Computed values

## Ba2AgTaO6 (barium silver tantalum oxide) (Fm-3m)
r2SCAN results
me* (DOS): 7.1 m₀
electron effective density of states (Nc) at 300 K: 4.7e+20 cm^-3
energy distance to the next-lowest conduction band with the same spin orientation: 0.00 eV
hole mass: 0.43 m₀
hole DOS effective mass: 2.8 m₀
hole effective density of states (Nv) at 300 K: 1.2e+20 cm^-3

## Y-Mg-Co compound YMg4Co (Pmma)
r2SCAN results
C44: 41.9 GPa
C55: 33.7 GPa
C66: 54.4 GPa

## ThNBr (P4/nmm)
r2SCAN+rVV10 results
C11: 178 GPa
C12: 62.1 GPa
C13: 45.0 GPa
C33: 41.9 GPa
C44: 36.9 GPa
C66: 88.3 GPa

## Pd2Hg5 (P4/mbm)
r2SCAN results
optical absorption per unit volume of a small spherical particle in water between 400 and 700 nm: 21 μm²/μm³
optical absorption per unit volume of a small spherical particle in water between 700 and 1350 nm: 4.6 μm²/μm³

## C5H4ClN3O2 (Pnma)
r2SCAN+rVV10 results
electron band mass: 5.50 m₀

## Mg-Ga-Sn compound Mg6GaSn (P4/mmm)
r2SCAN results
CIELAB lightness L*: 91
CIELAB a* (+ red, − green): 0.00
colour coordinate b*: 1
CIELAB chroma: 1

## CeCrHN2 (P4/mmm)
r2SCAN shifted to the HSE06 gap results
calculated absorption onset relative to the band gap: 0.00 eV
direct optical absorption onset E_onset at 10 μm⁻¹: 1.55 eV
coefficient of direct absorption for 589 nm light: 42 per μm
ideal PCE at 0.5 μm absorber thickness (direct transitions only): 33.0 %

## Ba6Ca2O18Ru3Ta (Cm)
r2SCAN results
size of the spin moment per ruthenium atom with spin-orbit interaction included: 1.43 μ_B

## OSb3Zr5 (P6_3/mcm)
r2SCAN results
N(EF): 0.41 per eV per atom

## LaMg2In2 (P4/nmm)
r2SCAN results
Im ε_inter at ħω = 0.5 eV: 54
Im ε_inter at ħω = 0.75 eV: 39
Im ε_inter at ħω = 1 eV: 30
Im ε_inter at ħω = 1.25 eV: 27
Im ε_inter at ħω = 1.5 eV: 26
Im ε_inter at ħω = 2 eV: 22

## W-Ru-Ir compound WRuIr2 (Cmcm)
r2SCAN results
C11: 697 GPa
C12: 206 GPa
C13: 196 GPa
C22: 675 GPa
C23: 207 GPa
C33: 750 GPa

## CrMnRh6 (P4/mmm)
r2SCAN results
B0: 228 GPa

## Mn3CrS8 (manganese chromium sulfide) (R-3m)
HSE06 results
calculated bandgap: 0.00 eV

## Na2CeVF8 (sodium cerium vanadium fluoride) (P2/m)
HSE06 results
calculated bandgap: 2.85 eV

## Cu-Au-Zn compound Cu2Au12Zn5 (C2/m)
r2SCAN results
shortest Cu–Au bond length: 2.58 Å
shortest Au–Zn bond length: 2.60 Å

## La-Hf compound LaHf5 (P-62m)
r2SCAN results
La 5d orbital occupancy per atom: 2.7
lanthanum 5d band centre (filled states only, Fermi level at zero): -1.81 eV
La 4f orbital occupancy per atom: 0.2
lanthanum 4f band centre (filled states only, Fermi level at zero): -0.81 eV
Hf 5d orbital occupancy per atom: 3.0
hafnium 5d band centre (filled states only, Fermi level at zero): -1.43 eV